DFT results

Ba2CaP2 (space group #63); G₀W₀@r²SCAN, before the exciton; calculated G0W0 band gap without excitonic effects 1.65 eV